DFT results

- interstitial H in amorphous In-Ga-Zn oxide (In:Ga:Zn = 5:1:3), mean over samples: HSE06 + transition-state theory with r2SCAN prefactors (remark: a learned potential made the glass; the activation energy is too high, to judge by measurements) log10 of the defect's diffusivity in cm²/s (charge +1, at 100 °C) -19.8, log10 of the defect's diffusivity in cm²/s (charge +1, at 200 °C) -15.8, log10 of the defect's diffusivity in cm²/s (charge +1, at 300 °C) -13.3, log10 of the defect's diffusivity in cm²/s (charge +1, at 400 °C) -11.5
- Li/Zr co-doped zinc-blende GaN (4.17% Li and 8.33% Zr, as fractions of cation sites), unstressed, disorder represented by a single Ga<sub>42</sub>Zr<sub>4</sub>Li<sub>2</sub>N<sub>48</sub> quasirandom cell: r2SCAN+rVV10 (remark: not checked against measurements) lattice constant a 4.536 Å